Simulation summary

HSE predicts that NbV2Mo3 [C2/m] has a theoretical band gap of 0.00 eV.
r²SCAN gives Ti2PtAl3 [R-3m] a lowest optical phonon at the zone centre (negative if imaginary) of 96.94 cm⁻¹.
GGA-PBEsol predicts that GaAl3As2PSb [Pm] ((001) biaxial strain, ε = -0.5%) has a volume of 23.5 Å³ per atom.
Stillinger-Weber (force field) predicts that Cd4Zn2Se2Te3S [P1] ((100) biaxial strain, ε = +1%) has an energy relative to the unstrained cell of 1.913 meV/atom and a mean in-plane stress, positive in tension of 1.074 GPa.